Simulation summary

formula  symmetry  system  theory  remark  result
CeRuPO  P4/nmm  -  PBE  doubtful: the average over energy may be far from the value at the Fermi level itself, and can even change the other way  average DOS within approximately ±0.2 eV of the Fermi level 0.269 states/eV per atom; spin polarization around the Fermi energy -4.32 %
rhombohedral Al-Cu compound AlCu  R-3m, No. 166  ε_biax = +2.4% in the (10-10) plane  r2SCAN+D3(BJ)  -  average DOS within approximately ±0.2 eV of the Fermi level 0.309 states/eV per atom